[r2SCAN meta-GGA] Fe2CoAl2B2 (#65): volume = 9.8 Å³/atom
[r2SCAN meta-GGA] Mn2Ga3 (P4/m): shear modulus = 58 GPa, Young's modulus = 144 GPa
[r2SCAN meta-GGA] Sr3RuO6 (#14), (11-3) facet: surface energy = 0.86 J/m2
[the relaxation of a second structure type (r²SCAN)] ScRhSe (F-43m): calculated change of the functional's gap to the ZrBeSi-type form = 0.00 eV, change of volume to the ZrBeSi-type form = -4.6 %